DFT results

rhombohedral Au2InSnSb2 in R3m; OFR2 (remark: doubtful: it relaxed to a cell whose proportions differ from the given one's by over 8%); density of states within about 0.2 eV of the Fermi energy: 0.405 states/eV per atom
orthorhombic CoP in Pnma; rMGGAC; density of states within about 0.2 eV of the Fermi energy: 0.493 states/eV per atom
Ba2LiAuAs2 in P-6m2, -1% biaxial strain in the (10-10) plane; LDA; density of states within about 0.2 eV of the Fermi energy: 0.025 states/eV per atom
tetragonal Nb2IrPt5 in I4/mmm, uniaxial strain ε = -2% along [100]; PBEsol; density of states within about 0.2 eV of the Fermi energy: 0.943 states/eV per atom; energy relative to the unstrained structure: 7.071 meV atom⁻¹; uniaxial stress (tension positive): -7.717 GPa
rhombohedral InB4NSb4 in R3m; LDA; density of states within about 0.2 eV of the Fermi energy: 0.063 states/eV per atom
triclinic Ta8MnMo in P-1, pressurized to 5 GPa; rev-vdW-DF2; density of states within about 0.2 eV of the Fermi energy: 0.888 states/eV per atom
Ni2CuAl3 in P-3m1; HSE12s; density of states within about 0.2 eV of the Fermi energy: 0.198 states/eV per atom
rhombohedral In2Ga2As3Sb in R3m; LDA; density of states within about 0.2 eV of the Fermi energy: 0.038 states/eV per atom
orthorhombic ordered Zr0.25Hf0.75C in Pmmm; HSE06; density of states within about 0.2 eV of the Fermi energy: 0.084 states/eV per atom
rhombohedral TiAl4 in R-3m; AM05; density of states within about 0.2 eV of the Fermi energy: 0.566 states/eV per atom
Ti2CSb in P63/mmc; TM; density of states within about 0.2 eV of the Fermi energy: 0.654 states/eV per atom
HfTiMo2Si4 in Pm; LDA+SOC; density of states within about 0.2 eV of the Fermi energy: 0.500 states/eV per atom
monoclinic In2Al2N3As in Pm, under biaxial strain of -3% in the (001) plane, other dimensions fixed; BLYP; density of states within about 0.2 eV of the Fermi energy: 0.182 states/eV per atom; energy relative to the unstrained structure: 21.03 meV atom⁻¹; mean biaxial stress (tension positive): -7.237 GPa
tetragonal Cu2GaZn3 in P-4m2, constrained to the Cu2GaAl3 lattice; GAM; density of states within about 0.2 eV of the Fermi energy: 0.343 states/eV per atom
cubic TaCr2 in Fd-3m, uniaxial strain ε = -1% along [111]; HSE06; density of states within about 0.2 eV of the Fermi energy: 0.527 states/eV per atom; energy relative to the unstrained structure: 1.080 meV atom⁻¹; uniaxial stress (tension positive): -2.677 GPa
Ba2AgO4 in I4/mmm; HSE06; density of states within about 0.2 eV of the Fermi energy: 0.065 states/eV per atom; Hill-averaged shear modulus GH: 50.55 GPa; Young's modulus E in the Hill approximation: 129.6 GPa; elastic stiffness coefficient c11: 190.9 GPa; elastic stiffness coefficient c12: 51.48 GPa; elastic stiffness coefficient c13: 56.36 GPa